{"formula": "RbLi₂I₃", "sg": "Imm2", "xc": "hybrid DFT (HSE06)", "calculated band gap [eV]": 4.74}